* clean ruthenium (0001) surface, reaction AlMe3 → AlMe2* + Me* (AlMe3 = trimethylaluminium) at a full inhibitor layer of aniline (bound by aniline → C6H6N* + ½ H2; 1.9 per nm²), less one molecule per cell,, 1.57 nm² periodic slab, gas held at 10 Pa: transition-state theory on r2SCAN+rVV10 (remark: not checked against measurements; other bonds change too; with estimated vibrations) log10(net TOF / s⁻¹) at 150 °C, without competing reactions 4.5, log10(net TOF / s⁻¹) at 250 °C, without competing reactions 4.4, log10(net TOF / s⁻¹) at 350 °C, without competing reactions 4.4